DFT results

orthorhombic Ta$_2$O$_3$F$_4$ (Cmcm)
functional: HSE06 hybrid DFT
calculated band-gap energy: 4.65 eV

Pt3P2 (Pccn)
functional: r2SCAN meta-GGA
calculated band-gap energy: 0.00 eV

K4InCl5 (I4/m)
functional: HSE06 hybrid DFT
calculated band-gap energy: 3.99 eV

chalcopyrite CuGaS2 (I-42d)
functional: HSE06+D3
calculated band-gap energy: 2.34 eV
measured: band gap = 2.48 eV (chalcopyrite, polycrystal, 300 K, direct, photoacoustic spectroscopy)